Computed values

Formula & System & Method & Ionisation energy [eV] \\
\hline
LiI & (110) slab, about 10 Å thick & r²SCAN+D3(BJ) & 5.9 \\